When Mg2AlGa3Te8 (C2) is calculated with MACE-MPA-0+D3(BJ) (machine-learned potential), the Hill-averaged shear modulus G_H is 15.83 GPa, the Hill Young's modulus E_H is 41.24 GPa, the ω_max(Γ) of the simulation cell is 319.0 cm^-1, the energy of mixing ΔE_mix (reference states: MgGa₂Te₄ and MgAl₂Te₄, both in space group I4̄) is 0.278 meV/atom, the Poisson's ratio ν_H in the Hill approximation is 0.303 and the polycrystalline longitudinal sound velocity is 3.385 km s⁻¹. We ran PET-MAD-S 1.6 (machine-learned potential) on tetragonal lanthanum palladium gold germanide (LaPdAuGe₂) (P4/nmm) and found that its Hill-averaged shear modulus G_H is 35.26 GPa, its Hill Young's modulus E_H is 94.67 GPa, its elastic stiffness coefficient c11 is 148.8 GPa, its elastic stiffness coefficient c12 is 54.82 GPa, its elastic stiffness coefficient c13 is 89.82 GPa and its elastic stiffness coefficient c33 is 140.1 GPa. We ran PET-OMAD-S (machine-learned potential) on monoclinic In₂AlGa₅P₆Sb₂ (Pm) and found that its Hill-averaged shear modulus G_H is 32.49 GPa, its Hill Young's modulus E_H is 83.57 GPa, its ω_max(Γ) of the simulation cell is 423.0 cm^-1, its energy of mixing ΔE_mix (reference states: InAl₃P₃Sb and InGa₃P₃Sb, both in space group R3m) is 13.91 meV/atom, its Poisson's ratio ν_H in the Hill approximation is 0.286 and its empirical Vickers hardness estimate is 4.906 GPa. We ran PET-OMAD-S (machine-learned potential) on trigonal Ge₅Si (P31m) and found that its Hill-averaged shear modulus G_H is 43.58 GPa, its Hill Young's modulus E_H is 108.2 GPa, its elastic stiffness coefficient c11 is 132.1 GPa, its elastic stiffness coefficient c12 is 43.82 GPa, its elastic stiffness coefficient c13 is 32.30 GPa and its elastic stiffness coefficient c33 is 147.8 GPa. When tetragonal La₄Ni₄Fe₃RuAl₈ (I4̄2m) is calculated with SevenNet-l3i5 (machine-learned potential), the Hill-averaged shear modulus G_H is 19.55 GPa, the Hill Young's modulus E_H is 54.95 GPa, the ω_max(Γ) of the simulation cell is 349.4 cm^-1, the Poisson's ratio ν_H in the Hill approximation is 0.406, the polycrystalline longitudinal sound velocity is 4.520 km s⁻¹ and the transverse wave speed c_T in a polycrystalline solid is 1.802 km s⁻¹. We ran PET-OMat-S (machine-learned potential) on hexagonal Na₃Sr₃Sb₂Bi (P6̄2m) and found that its Hill-averaged shear modulus G_H is 16.90 GPa, its Hill Young's modulus E_H is 42.03 GPa, its elastic stiffness coefficient c11 is 42.95 GPa, its elastic stiffness coefficient c12 is 18.54 GPa, its elastic stiffness coefficient c13 is 16.40 GPa and its elastic stiffness coefficient c33 is 58.95 GPa. When orthorhombic calcium nitride (CaN₆) (Fddd) is calculated with r2SCAN meta-GGA, the Hill-averaged shear modulus G_H is 26.11 GPa, the Hill Young's modulus E_H is 67.12 GPa, the Poisson's ratio ν_H in the Hill approximation is 0.285, the polycrystalline longitudinal sound velocity is 6.239 km s⁻¹, the transverse wave speed c_T in a polycrystalline solid is 3.418 km s⁻¹ and the Debye temperature Θ_D from the average sound velocity is 480.4 K. We ran r2SCAN meta-GGA on monoclinic rubidium lithium actinium antimonide (RbLi₂AcSb₂) (C2/m) and found that its Hill-averaged shear modulus G_H is 20.42 GPa, its Hill Young's modulus E_H is 48.39 GPa, its Poisson's ratio ν_H in the Hill approximation is 0.185, its polycrystalline longitudinal sound velocity is 3.286 km s⁻¹, its transverse wave speed c_T in a polycrystalline solid is 2.044 km s⁻¹ and its Debye temperature Θ_D from the average sound velocity is 210.7 K.